Relaxed structures from a DFT study of the reaction O-H* + Ti(NMe2)4 → O-Ti(NMe2)3* + HNMe2 (first ligand exchange) on hydroxylated bixbyite Y2O3(111), with 3.1 bridging OH per nm²

They can include metastable forms and reference structures, such as a clean host or a free molecule. Learned potentials proposed many of the starting structures, and made any amorphous part.

A slab (C6H29N3O78TiY48), relaxed in r2SCAN+rVV10 with the first 49 atoms held:
165
Lattice="14.9658 0 0 -7.4829 12.9608 0 0 0 30" pbc="T T F"
H -1.825 3.313 6.002
H 5.525 9.718 6.001
H -3.696 12.884 6
H 0.259 6.599 6.153
H -1.896 9.438 6.152
H 1.63 9.884 6.155
O -1.912 3.443 6.949
O 5.454 9.578 6.948
O -3.539 12.894 6.947
O 0.044 6.606 7.089
O -1.782 9.615 7.089
O 1.737 9.692 7.09
O 3.625 6.319 7.573
O -3.821 6.657 7.573
O 0.195 12.936 7.573
O 10.947 0.073 7.771
O 9.253 3.142 7.771
O 2.074 3.438 7.77
O 5.58 3.372 7.772
O 7.615 6.438 7.772
O 9.425 9.44 7.77
Y -1.958 5.546 8.085
Y 3.656 8.487 8.086
Y -1.699 11.879 8.085
Y 3.739 2.058 8.239
Y 7.326 2.067 8.162
Y 11.31 2.204 8.24
Y 9.509 5.306 8.162
Y 5.612 5.577 8.162
Y 7.398 8.688 8.24
Y 1.765 5.472 8.426
Y -0.001 8.637 8.362
Y -3.624 8.691 8.426
Y 1.857 11.748 8.427
Y 0.221 2.395 8.503
Y -5.519 11.567 8.505
Y 5.295 11.95 8.504
O 1.839 0.818 8.775
O 13.334 1.179 8.775
O 7.274 10.954 8.776
O 5.481 0.798 9.087
O 11.531 4.343 9.086
O -0.264 4.528 9.118
O 5.435 7.81 9.087
O 3.69 10.464 9.118
O -3.429 10.92 9.118
O -1.657 7.545 9.301
O 1.773 7.75 9.302
O -0.12 10.617 9.302
O 7.595 2.303 10.315
O 5.718 5.244 10.303
O 9.178 5.39 10.314
O 11.018 1.92 10.493
O 3.632 2.447 10.464
O 7.785 8.579 10.478
O 2.041 5.155 10.632
O -4.03 8.609 10.647
O 0.232 2.148 10.727
O -5.731 11.683 10.731
O 5.495 12.078 10.738
O 1.993 12.155 10.664
Y 2.1 0.944 11.103
Y 13.098 1.342 11.099
Y 7.251 10.663 11.11
Y 5.607 1.356 11.172
Y 10.994 4.181 11.189
Y 5.844 7.422 11.189
Y 0.008 4.32 11.316
Y -3.731 10.795 11.322
Y 3.721 10.785 11.341
Y 7.488 4.311 11.362
Y 9.127 1.203 11.546
Y 3.97 4.448 11.462
Y 1.873 7.288 11.523
Y 9.351 7.294 11.49
Y -2.1 7.688 11.535
Y 0.237 10.951 11.561
O -0.228 6.483 11.902
O 1.943 9.502 11.905
O -1.731 9.916 11.935
O 4.026 0.026 12.002
O 12.939 3.476 11.996
O 5.49 9.463 12.009
O 7.16 0.089 12.169
O 11.322 6.185 12.189
O 3.944 6.699 12.168
O 5.766 3.246 12.362
O 9.284 3.368 12.416
O 7.397 6.327 12.393
O 13.22 0.878 13.327
O 1.649 1.108 13.34
O 7.643 10.972 13.334
O 0.279 4.128 13.526
O -4.048 10.647 13.518
O 3.422 4.282 13.557
O 9.488 7.829 13.592
O 3.729 11.12 13.559
O 9.484 0.76 13.719
O 1.644 7.422 13.849
O -1.833 7.803 13.842
O 0.25 10.761 13.923
Y -0.214 6.237 14.137
Y -1.743 3.166 14.201
Y 2.162 9.574 14.184
Y 5.632 9.856 14.219
Y -1.979 10.013 14.164
Y -3.903 12.902 14.201
Y -7.464 12.945 14.285
Y 7.411 0.053 14.41
Y 3.661 6.416 14.408
Y -3.732 6.574 14.421
Y 5.406 3.37 14.508
Y 7.647 6.571 14.544
Y 11.416 0.156 14.55
Y 1.949 3.078 14.566
Y 9.355 3.055 14.565
Y 9.181 9.723 14.567
O 7.285 2.278 14.839
O 4.047 8.535 14.838
O -2.057 5.2 14.879
O 9.399 5.263 14.942
O 5.701 5.515 14.919
O -2.018 12.128 14.897
O 11.374 2.338 15.049
O 3.808 1.964 15.092
O 7.293 8.665 15.088
O 5.863 11.883 15.506
O -0.041 2.03 15.551
O -5.678 11.975 15.551
O 1.929 5.174 15.718
O -3.86 8.747 15.687
H -0.445 8.56 16.108
H 5.523 11.75 16.395
O 3.201 12.028 16.427
H -0.28 2.022 16.482
H -0.677 10.292 16.462
H -5.591 12.164 16.488
H -3.717 8.75 16.637
H 1.841 5.276 16.668
N 1.311 9.634 16.677
H 1.83 7.585 16.831
C -0.121 9.394 16.761
H 9.62 1.383 16.871
N 8.005 0.007 17.021
H 8.009 2.119 17.128
H 6.044 0.74 17.337
C 2.037 8.543 17.333
H 3.112 8.712 17.268
Ti 1.832 11.492 17.295
C 8.66 1.275 17.386
H -1.279 11.969 17.534
C -0.769 12.916 17.713
H -0.449 9.125 17.778
H 1.748 8.434 18.389
H 8.87 1.318 18.465
H 6.834 0.103 18.797
N 2.265 11.427 19.148
H 4.19 12.225 19.109
H 0.35 10.63 19.503
C 3.472 11.83 19.828
C 1.256 10.918 20.05
H 3.939 10.987 20.357
H 1.605 10.029 20.594
H 3.27 12.611 20.576
H 0.959 11.667 20.798

A slab (C6H29N3O78TiY48), relaxed in r2SCAN+rVV10 with the first 49 atoms held:
165
Lattice="14.9658 0 0 -7.4829 12.9608 0 0 0 30" pbc="T T F"
H -1.825 3.313 6.002
H 5.525 9.718 6.001
H -3.696 12.884 6
H 0.259 6.599 6.153
H -1.896 9.438 6.152
H 1.63 9.884 6.155
O -1.912 3.443 6.949
O 5.454 9.578 6.948
O -3.539 12.894 6.947
O 0.044 6.606 7.089
O -1.782 9.615 7.089
O 1.737 9.692 7.09
O 3.625 6.319 7.573
O -3.821 6.657 7.573
O 0.195 12.936 7.573
O 10.947 0.073 7.771
O 9.253 3.142 7.771
O 2.074 3.438 7.77
O 5.58 3.372 7.772
O 7.615 6.438 7.772
O 9.425 9.44 7.77
Y -1.958 5.546 8.085
Y 3.656 8.487 8.086
Y -1.699 11.879 8.085
Y 3.739 2.058 8.239
Y 7.326 2.067 8.162
Y 11.31 2.204 8.24
Y 9.509 5.306 8.162
Y 5.612 5.577 8.162
Y 7.398 8.688 8.24
Y 1.765 5.472 8.426
Y -0.001 8.637 8.362
Y -3.624 8.691 8.426
Y 1.857 11.748 8.427
Y 0.221 2.395 8.503
Y -5.519 11.567 8.505
Y 5.295 11.95 8.504
O 1.839 0.818 8.775
O 13.334 1.179 8.775
O 7.274 10.954 8.776
O 5.481 0.798 9.087
O 11.531 4.343 9.086
O -0.264 4.528 9.118
O 5.435 7.81 9.087
O 3.69 10.464 9.118
O -3.429 10.92 9.118
O -1.657 7.545 9.301
O 1.773 7.75 9.302
O -0.12 10.617 9.302
O 7.562 2.326 10.303
O 5.706 5.249 10.314
O 9.17 5.421 10.315
O 11.027 1.917 10.465
O 3.64 2.448 10.478
O 7.791 8.577 10.493
O 2.039 5.162 10.647
O 1.994 12.145 10.632
O 0.228 2.153 10.73
O -4.044 8.605 10.662
O -5.729 11.677 10.738
O 5.504 12.083 10.728
Y 2.102 0.945 11.109
Y 13.095 1.342 11.102
Y 7.251 10.667 11.102
Y 5.613 1.346 11.189
Y 10.984 4.173 11.172
Y 5.845 7.426 11.19
Y -0.003 4.328 11.322
Y -3.722 10.787 11.341
Y 3.734 10.802 11.316
Y 7.485 4.325 11.363
Y 9.124 1.21 11.461
Y 3.971 4.447 11.489
Y 1.871 7.294 11.536
Y 9.356 7.299 11.546
Y 0.231 10.934 11.524
Y -2.125 7.687 11.559
O -0.244 6.5 11.933
O 1.979 9.518 11.903
O -1.723 9.887 11.906
O 4.021 0.02 12.008
O 12.927 3.468 12.001
O 5.484 9.463 11.997
O 7.188 0.062 12.167
O 11.305 6.152 12.168
O 3.945 6.708 12.189
O 5.786 3.238 12.393
O 9.268 3.366 12.362
O 7.404 6.352 12.417
O 13.179 0.869 13.34
O 1.638 1.128 13.334
O 7.593 11.004 13.33
O 0.284 4.129 13.518
O 3.766 11.134 13.524
O 9.542 0.818 13.558
O 3.439 4.298 13.591
O -4.017 10.627 13.557
O 9.562 7.829 13.719
O 1.638 7.467 13.842
O 0.228 10.668 13.847
O -1.966 7.791 13.922
Y 2.186 9.655 14.138
Y -1.741 3.125 14.2
Y -0.205 6.239 14.161
Y 5.61 9.864 14.202
Y -1.895 10.041 14.184
Y -3.872 12.906 14.218
Y 0.001 0.019 14.288
Y 3.651 6.437 14.422
Y 11.21 6.386 14.409
Y 0.091 12.917 14.407
Y 9.341 2.992 14.508
Y 5.449 3.332 14.544
Y 11.324 0.144 14.562
Y 1.953 3.086 14.568
Y 7.639 6.57 14.566
Y 9.123 9.804 14.556
O 9.346 5.165 14.84
O -1.937 12.193 14.837
O 7.336 2.174 14.919
O -2.015 5.144 14.893
O 5.706 5.504 14.941
O 4.005 8.575 14.879
O 3.812 1.978 15.088
O 11.358 2.312 15.091
O 7.253 8.678 15.053
O -5.743 12.089 15.509
O -0.052 2.052 15.552
O 5.737 11.907 15.551
O 1.843 5.238 15.689
O 2.037 12.029 15.713
H 0.306 8.274 16.096
O -4.503 9.711 16.418
H -5.456 11.875 16.401
H -0.262 2.036 16.489
H -1.078 7.214 16.469
H 5.845 11.705 16.484
H 1.769 5.36 16.64
N -1.496 9.267 16.667
H 1.992 11.903 16.664
C -0.574 8.146 16.756
H 0.024 10.735 16.819
H 8.974 7.641 16.885
N 10.968 6.916 17.024
H 9.13 5.876 17.126
H -1.593 11.293 17.241
H 11.305 4.847 17.321
Ti -3.362 8.786 17.29
C -0.914 10.444 17.319
C 9.544 6.856 17.392
H -2.237 5.842 17.524
C -3.312 5.815 17.705
H -0.171 8.005 17.771
H -0.683 10.255 18.378
H 9.405 7.008 18.472
H 11.469 5.837 18.79
N -3.49 9.203 19.144
H -5.061 10.574 19.123
H -1.908 7.857 19.48
C -4.38 10.105 19.834
C -2.569 8.534 20.035
H -3.825 10.899 20.357
H -1.928 9.249 20.572
H -4.981 9.578 20.59
H -3.093 7.93 20.789
